Simulation summary

F segregated at the fcc Cu Σ5 (210)[001] symmetric tilt GB (1.17 solute atoms per nm²) was studied in RPBE (remark: the same calculation in r2SCAN missed its lab check), where its impurity segregation energy at its preferred segregation site, relative to its preferred site in bulk copper (negative if bound) equals -0.97 eV.